rev-vdW-DF2 run on the reaction Rh(Me-amd)(CO)2* → Rh(Me-amd)(CO)* + CO* on Rh(111) precovered with 15.9 Zn per nm², 1.57 nm² cell, Me-amd: N,N'-dimethylacetamidinate (remark: this method missed its lab check on clean surfaces' barriers; the barrier may be too high, as the path starts above the reactants' lowest state) finished: energy barrier for the surface reaction from the adsorbed initial state = 0.92 eV, apparent activation energy relative to the gas-phase reactant = -0.40 eV, difference in gas-referenced transition-state energy between the covered and clean surfaces (covered − clean) = 2.97 eV